DFT results

wulfenite (PbMoO4) [I41/a], (001) surface, 9.0 Å film by DFT (PBE) -> calculated smallest direct gap 2.599 eV